Calculated properties

| Compound | Symmetry | Case | Method | Remark | E_int of the pair (< 0 for attraction) [eV] |
|---|---|---|---|---|---|
| HfNb₈N₉ | C2 | middle pair | vdW-DF-cx | doubtful: it includes the strain energy of another functional's geometry | 0.060 |
| Nb₂Sn₂S₅ClSe₂ | P3m1 | middle pair | PET-MAD-S 1.6 (machine-learned potential) | doubtful: it includes the strain energy of another functional's geometry | 1.253 |
| Zn₁₆Ga₂Se₃S₆Te₉ | Cm | well-separated dopants | PET-OMat-S+D3(BJ) (machine-learned potential) | - | -0.506 |
| In2Sc2Cd2O7N | Cm | close pair | DFT-r2SCAN | doubtful: it includes the strain energy of another functional's geometry | -1.358 |
| Cd₉TeSe₈ | R3m | well-separated dopants | DFT-PBEsol | doubtful: it includes the strain energy of another functional's geometry | -0.030 |
| AlGe10Si | P1 | middle pair | r2SCAN+rVV10 | doubtful: it includes the strain energy of another functional's geometry | 0.068 |
| Si6BiGe5 | P1 | close pair | MACE-MPA-0 (machine-learned potential) | - | -0.047 |
| Pt₉AuHg₂P₂ | Cm | small pair separation | PET-OMat-S (machine-learned potential) | - | 0.411 |
| Ga₈GeAs₇ | Fmm2 | small pair separation | optB88-vdW | doubtful: it includes the strain energy of another functional's geometry | 0.182 |
| Sn₉Se₁₆Cl₂ | C2/m | small pair separation | DFT (LDA) | doubtful: it includes the strain energy of another functional's geometry | -0.005 |
| Cd4Zn4SbSe5Te2 | Pmm2 | far pair | r2SCAN+D3(BJ) | doubtful: it includes the strain energy of another functional's geometry | -0.308 |
| Zn₇InS₈ | P3m1 | well-separated dopants | DFT-PBEsol | doubtful | -0.670 |
| W₉Ge₆Si₁₀Sb₂ | Cm | small pair separation | PET-MAD-S 1.6 (machine-learned potential) | - | -0.194 |
| Y7TiN8 | Fmm2 | close pair | optB88-vdW | doubtful: it includes the strain energy of another functional's geometry | 0.040 |
| In₃Al₆CN₈ | P1 | middle pair | SevenNet-0+D3(BJ) (machine-learned potential) | - | -0.149 |
| GaGe8Si3 | P1 | close pair | GFN1-xTB (tight binding) | - | -0.424 |
| Si7P | R-3m | close pair | DFT-PBEsol | doubtful | 0.185 |
| Al₂B₁₂CN₁₃ | P1 | middle pair | MACE-MPA-0 (machine-learned potential) | doubtful: it includes the strain energy of another functional's geometry | -0.949 |
| CdPd₇Si₄ | Cm | middle pair | PET-OMAD-S (machine-learned potential) | doubtful: the cells may differ in a second way, such as a distortion that only some of them made, so their differences needn't come from the stated change | -0.776 |
| Mg₉Te₈S | Cm | middle pair | DFT-r2SCAN | - | -0.108 |
| Al₅GeH₁₈ | Cm | middle pair | DFT-PBEsol | - | -0.593 |